crystal  case  theory  remark  result
amorphous In-Zn oxide (In:Zn = 1:3)  Zn atom (bonded to 4 O; 3.67 Å from the defect) at an O vacancy holding one H (charge +1; as H on metal; the missing O was bonded to 1 In and 3 Zn; nearest metals Zn at 1.7 Å, In at 2.1 Å, Zn at 2.2 Å, Zn at 2.5 Å and Zn at 3.1 Å)  LAK on r2SCAN geometries  such values missed their lab check; a learned potential made the glass  ⁶⁷Zn C_Q 24.4 MHz
SiF3I adsorbed on Si/Ti-terminated C54-TiSi2(131) (axes a < b < c)  -  rev-vdW-DF2  -  shortest interfacial F–Ti bond, adsorbate F to surface Ti 2.31 Å; shortest interfacial I–Ti bond, adsorbate I to surface Ti 2.96 Å; largest F-Si bond length inside the adsorbate 1.63 Å; length of the Si–I bond in the adsorbed state 2.46 Å